DFT results

Task: estimate the ωB97M-V//ωB97X-D3(BJ) result for the gas-phase dissociation P(NMe2)⁻ → P⁻ + NMe2 (remark: not checked against measurements).
Answer: D(0 K) 2.79 eV

Q: What does r2SCAN-D4//ωB97X-D3(BJ) give for the gas-phase ion-pair dissociation e⁻ + TaOCl3 → TaCl3⁺ + O⁻ + e⁻ (remark: not checked against measurements)?
A: The minimum energy thermochemically required for the reaction at 0 K is 14.25 eV.

Task: estimate the LAK + Boltzmann transport with a constant relaxation time result for RhHg2 (P4/mmm, no. 123) (at the r2SCAN equilibrium geometry) (remark: the same calculation in r2SCAN missed its lab check on Hall coefficients for a constant mean free path; a component's sign depends on the scattering that is assumed).
Answer: ordinary low-field Hall coefficient RH for B ∥ a at 295 K (negative for electrons) -2.18 ×10⁻¹⁰ m³/C, RH (ordinary, B → 0, B ∥ c, T = 295 K, negative if electron-like) -0.285 ×10⁻¹⁰ m³/C and orientationally averaged weak-field ordinary Hall coefficient at 295 K -1.55 ×10⁻¹⁰ m³/C

Task: estimate the LAK ΔSCF on r2SCAN geometries result for an In atom (with a share of the trapped electrons; neighbours O at 2.15, 2.16, 2.22 and 2.31 Å; nearest metal In at 2.82 Å; 2.38 Å from the defect) at interstitial H (charge -1; as a hydroxyl; nearest metals Zn at 2.3 Å, In at 2.4 Å, In at 2.7 Å, In at 2.8 Å and In at 3.0 Å) in amorphous mixed oxide of indium, gallium and zinc in the atomic proportions 3:1:2 (remark: not checked against measurements; a learned potential made the glass; metals trap two of the electrons, and in HSE06 such forms are almost never as stable as charge +1; includes a lasting rearrangement of the glass; without the cell's charged background, about 0.2 eV higher per unit of positive charge).
Answer: EB(In 3d) − ⟨EB(In 3d, defect-free film)⟩ -0.06 eV

Q: What does r2SCAN+rVV10 give for Ru_B in h-boron nitride (remark: the spin is unsure)?
A: The unpaired electron count at charge +2 is 1, the unpaired electron count at charge +1 is 0.0, the unpaired electron count at charge 0 is 1, the unpaired electron count at charge -1 is 0.0, the unpaired electron count at charge -2 is 1 and the on-site magnetic moment of Ru in the +2 charge state, integrated over the PAW sphere is 0.52 Bohr magnetons.

Q: What does r2SCAN give for an extra Cu atom in amorphous Si4O5N2 (charge +1, mean over cells' lowest sites) (remark: a learned potential made the glass)?
A: The net atomic charge of Cu from Bader analysis is 0.61 e and the total spin moment M_tot is 0 Bohr magnetons.

Task: estimate the ωB97M-V//ωB97X-D3(BJ) (ωB97X-V for some structures) result for the homogeneous gas-phase ligand-transfer reaction MoOF4 + SiH3N(CH3)2 → MoO(N(CH3)2)F3 + SiH3F (remark: not checked against measurements).
Answer: activation enthalpy at 298 K relative to the separated reactants on the singlet surface -26.5 kJ mol⁻¹

Q: What does transition-state theory on PBE0-D3(BJ) give for the gas-phase reaction ZnH(OEt) → ZnH2 + MeCHO (remark: not checked against measurements)?
A: The lg(k∞/s⁻¹) at T = 200 °C is -2.2, the lg(k∞/s⁻¹) at T = 300 °C is 0.5 and the lg(k∞/s⁻¹) at T = 400 °C is 2.5.

Q: What does r2SCAN-D4//PBE0-D3(BJ) give for the gas-phase reaction Ru(MeCp)(dmpd) → Ru(MeCp) + dmpd (dmpd: 2,4-dimethylpentadienyl) (remark: not checked against measurements)?
A: The bond dissociation enthalpy at 298 K is 496.3 kJ mol⁻¹.

Q: What does transition-state theory on r2SCAN+rVV10 give for one Ne atom in hydrogenated amorphous carbon with 36 atomic percent hydrogen (simulated as C96H54) (remark: not checked against measurements; the glass is a bond-switching model; uncertain by an order of magnitude or more; a real film may be far more permeable)?
A: The median log10 gas permeability over 5 cells (mol·m⁻¹·s⁻¹·Pa⁻¹, dilute limit, 25 °C) is -26.9, the median log10 gas permeability over 5 cells (mol·m⁻¹·s⁻¹·Pa⁻¹, dilute limit, 200 °C) is -21.9 and the median log10 gas permeability over 5 cells (mol·m⁻¹·s⁻¹·Pa⁻¹, dilute limit, 400 °C) is -19.4.

Task: estimate the transition-state theory on ωB97M-V//r2SCAN+rVV10 result for the reaction OH* + CF3C2H4SH → C3H4F3S* + H2O on amorphous Al2O3 with 7.2 OH/nm² (surface cell area 1.11 nm², p = 10 Pa) (remark: not checked against measurements; one patch of a glass that a learned potential made; the slab has a lower form).
Answer: −kB d ln k_des/d(1/T) of the gaseous product at 250 °C 0.80 eV and log10(k_des/s⁻¹) of the gaseous product at 250 °C 7.8

Q: What does r2SCAN on HSE06 geometries give for the (V_O + V_Hf) complex in hafnium(IV) oxide (Pca21, no. 29) (charge -3, spin 1/2, on the O site with 3 Hf at a mean 2.10 Å, about C1 symmetry, nucleus: O with 4 Hf at 2.12 to 2.24 Å, 2.24 Å from the atom with the most spin) (remark: the electron may be partly the host's own)?
A: The oxygen-17 quadrupole coupling constant (QCC) is -1.43 MHz and the net spin within the atom's Voronoi cell is 0.013 electrons.

Q: What does r2SCAN give for a Ga atom (bonded to 5 O; 3.79 Å from the defect) at interstitial H (charge -1; as H on metal; nearest metals Ga at 1.5 Å, Ga at 2.9 Å, Ga at 2.9 Å, Ga at 3.0 Å and Ga at 3.3 Å) in a-Ga2O3 (remark: not checked against measurements; a learned potential made the glass; usually not the lowest form at this charge; without the cell's charged background, about 0.2 eV higher per unit of positive charge; with the core hole its sign may differ)?
A: The Ga 1s binding energy shift in the initial-state approximation, relative to the Ga mean in the pristine film is -0.06 eV and the initial-state chemical shift of the Ga 1s XPS binding energy from the same atom's defect-free value is -0.23 eV.

Task: estimate the HSE06 result for interstitial H near the interface of amorphous SiO2 on amorphous InGaZnO4 (model 2) (3.5 Å inside a-InGaZnO4 from interface 2, coordinated by 1 O (q = +1) or by 1 Ga and 1 In (q = -1), EF = EV of a-InGaZnO4, H2 molecule reference) (remark: one site in one model; not converged with the cell's size; not checked against measurements).
Answer: formation energy, charge state -1 3.80 eV

Task: estimate the HSE06 ΔSCF result for an O atom (bonded to 2 Ga at 1.87 to 1.89 Å, 1 Zn at 2.13 Å and 1 In at 2.48 Å; 2.8 Å from the defect's centre; 5.0 Å into the amorphous InGa3Zn2O8 from the interface) at an O vacancy (charge +2; 2.5 Å into the amorphous InGa3Zn2O8 from the interface) in a stack of amorphous HfO2 on amorphous InGa3Zn2O8 (remark: atoms' shifts narrowly missed their lab check; one small model of the interface; includes a wider rearrangement of the stack).
Answer: ΔEB(O 1s) referenced to the average line position inside the a-InGa3Zn2O8 layer without the defect 1.07 eV

Task: estimate the r2SCAN ΔSCF result for an added O atom (bonded to 2 Hf at 2.04 to 2.09 Å and 1 Ti at 2.41 Å; 2.1 Å into the monoclinic HfO2(001) from the electrode's outer plane) at interstitial O (2.1 Å into the monoclinic HfO2(001) from the electrode's outer plane) in a stack of monoclinic HfO2(001) film with Ti3AlC(001) top and bottom electrodes (remark: atoms' shifts narrowly missed their lab check; one small model of the interface; includes a wider rearrangement of the stack; the stack's own moments are left out; the shift's zero is unsure by a few tenths of an eV).
Answer: O 1s binding energy shift referenced to the average in defect-free monoclinic HfO2(001) at 3–5.5 Å from the metal -1.27 eV